Simulation summary

otherwise hydrogen-terminated Si(111) surface, gain peak (mostly the Si-H stretch of SiH bonded to three Si) in the infrared difference spectrum (after less before, reacting groups only, field normal to the surface, 20 cm-1 line width) of the step SiH4(g) → SiH3* + H* (at two neighbouring top atoms (bare Si and bare Si)), A_cell = 1.2 nm²
functional: r²SCAN+rVV10
remark: not checked against measurements; this method's intensities are noisy on Si and Ge, and weak ones by twofold or more; the product may have lower forms
integrated absorption intensity A gained per cell, as for one IR line of equal height: 10 km/mol